With ωB97M-V//ωB97X-D3(BJ), we obtain for gaseous WS (name: tungsten monosulfide) (remark: a ground state's spin is unsure) an electronic energy of the quintet relative to the triplet of 0.23 eV.

With PBE0-D3(BJ)//ωB97X-D3(BJ), we obtain for gaseous ReMe3 (name: trimethylrhenium) an electronic energy of the quintet relative to the triplet of 0.34 eV.

Calculations on gaseous RhOF (name: fluorooxorhodium) with ωB97M-V//ωB97X-D3(BJ) yield an electronic energy of the quintet relative to the triplet of 0.53 eV.

Calculations on gaseous NbS⁻ (triplet, anion of: niobium monosulfide) with B2GP-PLYP-D3(BJ)//ωB97X-D3(BJ) (remark: a ground state's spin is unsure) yield an electronic energy of the quintet relative to the triplet of 0.29 eV.

With r²SCAN-D4//ωB97X-D3(BJ), we obtain for gaseous RuCl2Br⁺ (triplet, cation of: bromodichlororuthenium) (remark: a ground state's spin is unsure) an electronic energy of the quintet relative to the triplet of 0.06 eV.

Calculations on gaseous RuCl(CO)⁺ (triplet, cation of: carbonylchlororuthenium) with r²SCAN-D4//ωB97X-D3(BJ) yield an electronic energy of the quintet relative to the triplet of 0.39 eV.

Calculations on gaseous ReOBr (name: bromooxorhenium) with B2GP-PLYP-D3(BJ)//ωB97X-D3(BJ) yield an electronic energy of the quintet relative to the triplet of 0.41 eV.

Calculations on gaseous RhF5 (name: rhodium pentafluoride) with r²SCAN-D4//ωB97X-D3(BJ) yield an electronic energy of the quintet relative to the triplet of 0.18 eV.

Calculations on gaseous VS⁻ (triplet, anion of: vanadium monosulfide) with B2GP-PLYP-D3(BJ)//ωB97X-D3(BJ) (remark: a ground state's spin is unsure) yield an electronic energy of the quintet relative to the triplet of 0.10 eV.

With r²SCAN-D4//ωB97X-D3(BJ), we obtain for gaseous Mo(allyl)(CO)⁻ (triplet, anion of: (allyl)(carbonyl)molybdenum) (remark: a ground state's spin is unsure) an electronic energy of the quintet relative to the triplet of 0.05 eV.

Calculations on gaseous MoO(Me-amd)⁻ (triplet, anion of: (N,N'-dimethylacetamidinato)oxomolybdenum) with B2GP-PLYP-D3(BJ)//ωB97X-D3(BJ) (remark: a ground state's spin is unsure; spin-contaminated) yield an electronic energy of the quintet relative to the triplet of 0.22 eV.

Calculations on gaseous RuF(CO)⁺ (triplet, cation of: carbonylfluororuthenium) with PBE0-D3(BJ)//ωB97X-D3(BJ) (remark: a ground state's spin is unsure) yield an electronic energy of the quintet relative to the triplet of 0.14 eV.